insertion channel of the gas-phase SiHCl + Si(CH₃)₄ reaction leading to CH₃SiHClSi(CH₃)₂CH₃; CCSD(T)//ωB97X-D3(BJ); enthalpy of reaction at 298 K -186.2 kJ/mol
reaction NiCp2* → Ni(Cp)* + (Cp)* on Al-terminated Ni2Al3(10-11); rev-vdW-DF2 (remark: this method missed its lab check; DFT didn't follow the whole path; the saddle is mainly another motion than the bond's breaking); intrinsic activation energy of the surface step, from the adsorbed reactant 1.10 eV; transition-state energy relative to the gas-phase reactant -0.81 eV
triply charged cation [Cu(NH₃)₅(H₂O)]³⁺ in water, triplet state, octahedral geometry; B3LYP-D4/C-PCM with no outer waters; shortest Cu–NH3 bond length 2.043 Å; longest Cu–ammine bond length 2.068 Å; Cu–OH2 bond length 2.102 Å
TiAl3 (space group I4/mmm), V on Al's site, the lowest of the inequivalent sites; RPBE on r²SCAN geometries (remark: not checked against measurements); heat of solution of vanadium (references: bulk V and bulk Al) 0.77 eV